We ran PBEsol+DMFT on SrRu2Ga3 (P6/mmm, no. 191) and found that its calculated bandgap is 0.00 eV.
When ZrP2O6F2 (P-3m1, no. 164) is calculated with M06, the calculated bandgap is 6.94 eV.
When TaSn (Cmmm) is calculated with HSE06, the calculated bandgap is 0.00 eV.
We ran HISS on TaMoSi (Fmmm, no. 69) and found that its calculated bandgap is 0.00 eV.